Simulation summary

| formula | system | method | remark | initial-state In 1s core-level shift (CLS) from the mean In binding energy in the defect-free film [eV] | initial-state indium 1s core-electron binding energy minus that of the same atom without the defect [eV] |
|---|---|---|---|---|---|
| a-InGaO (In:Ga = 1:1) | In atom (bonded to 5 O; to 6 O without the defect; 2.52 Å from the defect) at an O vacancy (charge +2; the missing O was bonded to 2 In and 1 Ga; nearest metals Ga at 2.5 Å, In at 2.5 Å, In at 2.6 Å, Ga at 2.7 Å and In at 3.4 Å) | r2SCAN | not checked against measurements; a learned potential made the glass; without the cell's charged background, about 0.2 eV higher per unit of positive charge; with the core hole its sign may differ | 0.42 | 0.23 |
| reduced-density amorphous InGaZnO4 (ρ = 5.24 g cm⁻³) | In atom (bonded to 4 O; 2.48 Å from the defect) at interstitial H (charge +1; as a hydroxyl; nearest metals Zn at 2.4 Å, In at 2.5 Å, In at 2.7 Å, In at 2.7 Å and Zn at 3.6 Å) | r2SCAN | not checked against measurements; a learned potential made the glass; without the cell's charged background, about 0.2 eV higher per unit of positive charge; with the core hole its sign may differ | 0.67 | 0.33 |
| amorphous In-Ga-Zn oxide (In:Ga:Zn = 5:1:6) | In atom (neighbours O at 2.12, 2.15, 2.17 and 2.26 Å; H at 1.85 Å; nearest metal Zn at 3.14 Å; 1.85 Å from the defect) at an O vacancy holding two H (charge 0; as two H on metals; the missing O was bonded to 1 In, 1 Ga and 1 Zn; nearest metals Zn at 1.9 Å, Ga at 1.9 Å, In at 2.3 Å, Zn at 3.4 Å and Zn at 3.5 Å) | r2SCAN | not checked against measurements; a learned potential made the glass; with the core hole its sign may differ | 0.38 | 0.02 |
| a-InGaZnO (In:Ga:Zn = 1:1:2) | In atom (neighbours O at 2.06, 2.10, 2.31 and 2.32 Å; H at 1.72 Å; nearest metal Zn at 3.08 Å; 1.72 Å from the defect) at an O vacancy holding one H (charge +1; as H on metal; the missing O was bonded to 2 In and 2 Zn; nearest metals In at 1.9 Å, Zn at 2.5 Å, In at 2.6 Å, Zn at 3.0 Å and Zn at 3.4 Å) | r2SCAN | not checked against measurements; a learned potential made the glass; without the cell's charged background, about 0.2 eV higher per unit of positive charge; with the core hole its sign may differ | 0.40 | 0.14 |
| a-InGaZnO (In:Ga:Zn = 3:1:2) | In atom (bonded to 6 O; 2.36 Å from the defect) at an O vacancy holding one H (charge -1; as H on metal; the missing O was bonded to 2 In, 1 Ga and 1 Zn; nearest metals Zn at 1.9 Å, Ga at 2.0 Å, In at 2.1 Å, In at 2.4 Å and Ga at 3.4 Å) | r2SCAN | not checked against measurements; a learned potential made the glass; it may ionize in a larger cell; metals trap two of the electrons, and in HSE06 such forms are almost never as stable as charge +1; without the cell's charged background, about 0.2 eV higher per unit of positive charge; with the core hole its sign may differ | 0.15 | 0.40 |
| amorphous In-Ga-Zn oxide (In:Ga:Zn = 3:2:1) | In atom (with a share of the trapped electrons; neighbours O at 2.13, 2.23, 2.26 and 2.34 Å; nearest metal In at 2.85 Å; 2.78 Å from the defect) at interstitial H (charge -1; as a hydroxyl; nearest metals Zn at 2.6 Å, Ga at 2.6 Å, In at 2.8 Å, Ga at 2.9 Å and Zn at 3.3 Å) | r2SCAN | not checked against measurements; a learned potential made the glass; metals trap two of the electrons, and in HSE06 such forms are almost never as stable as charge +1; includes a lasting rearrangement of the glass; without the cell's charged background, about 0.2 eV higher per unit of positive charge; with the core hole its sign may differ | 0.11 | 0.00 |
| amorphous In-Ga-Zn oxide (In:Ga:Zn = 1:3:2) | In atom (bonded to 5 O; 1.98 Å from the defect) at an O vacancy (charge +2; the missing O was bonded to 2 In and 2 Zn; nearest metals In at 2.0 Å, In at 2.2 Å, Zn at 2.7 Å, Zn at 3.2 Å and Zn at 3.7 Å) | r2SCAN | not checked against measurements; a learned potential made the glass; without the cell's charged background, about 0.2 eV higher per unit of positive charge; with the core hole its sign may differ | 0.66 | 0.51 |
| amorphous In-Ga-Zn oxide (In:Ga:Zn = 1:1:4) | In atom (with a share of the trapped electrons; neighbours O at 2.10, 2.20, 2.30 and 2.40 Å; nearest metal Zn at 2.68 Å; 4.08 Å from the defect) at interstitial H (charge -1; as a hydroxyl; nearest metals Ga at 2.4 Å, Zn at 2.5 Å, Zn at 2.6 Å, Ga at 2.8 Å and Ga at 3.0 Å) | r2SCAN | not checked against measurements; a learned potential made the glass; it may ionize in a larger cell; metals trap two of the electrons, and in HSE06 such forms are almost never as stable as charge +1; without the cell's charged background, about 0.2 eV higher per unit of positive charge; with the core hole its sign may differ | -0.07 | -0.06 |
| a-InGaO (In:Ga = 3:1) | In atom (bonded to 6 O; 3.92 Å from the defect) at interstitial H (charge -1; as H on metal; nearest metals Ga at 1.5 Å, Ga at 3.0 Å, In at 3.0 Å, Ga at 3.1 Å and Ga at 3.2 Å) | r2SCAN | not checked against measurements; a learned potential made the glass; usually not the lowest form at this charge; without the cell's charged background, about 0.2 eV higher per unit of positive charge; with the core hole its sign may differ | -0.12 | -0.05 |
| amorphous In-Zn oxide (In:Zn = 1:1) | In atom (bonded to 6 O; 3.38 Å from the defect) at an O vacancy (charge +2; the missing O was bonded to 4 In; nearest metals In at 2.1 Å, In at 2.3 Å, In at 2.3 Å, In at 2.6 Å and Zn at 3.0 Å) | r2SCAN | not checked against measurements; a learned potential made the glass; without the cell's charged background, about 0.2 eV higher per unit of positive charge; with the core hole its sign may differ | -0.10 | -0.16 |
| a-InZnO (In:Zn = 5:1) | In atom (bonded to 5 O; 2.43 Å from the defect) at an O vacancy holding one H (charge -1; as H on metal; the missing O was bonded to 3 In; nearest metals In at 1.9 Å, In at 2.0 Å, In at 2.4 Å, In at 2.7 Å and Zn at 4.0 Å) | r2SCAN | not checked against measurements; a learned potential made the glass; the structure isn't a minimum in HSE06; it may ionize in a larger cell; metals trap two of the electrons, and in HSE06 such forms are almost never as stable as charge +1; without the cell's charged background, about 0.2 eV higher per unit of positive charge; with the core hole its sign may differ | 0.35 | 0.08 |
| a-InGaZnO (In:Ga:Zn = 4:2:3) | In atom (bonded to 6 O; 2.90 Å from the defect) at interstitial H (charge -1; as a hydroxyl; nearest metals Ga at 2.4 Å, Zn at 2.6 Å, Zn at 2.8 Å, In at 2.9 Å and Ga at 3.0 Å) | r2SCAN | not checked against measurements; a learned potential made the glass; metals trap two of the electrons, and in HSE06 such forms are almost never as stable as charge +1; without the cell's charged background, about 0.2 eV higher per unit of positive charge; with the core hole its sign may differ | 0.07 | 0.07 |